compound & symmetry & method & result \\
\hline
rutile MoO2 & P42/mnm & r²SCAN+U & m(Mo) 1.24 μ_B; m(O) -0.06 μ_B \\
BaMn4O8 & I4/m & r²SCAN+U & m(Mn) 3.09 μ_B \\